C15 Laves phase TaV₂, -3% [110] uniaxial strain by mBEEF -> density of states within about 0.2 eV of the Fermi level 1.325 states/eV per atom, energy relative to the unstrained cell 3.753 meV/atom, uniaxial stress, positive in tension -3.676 GPa
AlGa3S2Se4 (Cm) by DFT (PBEsol) -> energy of formation -0.6 eV/atom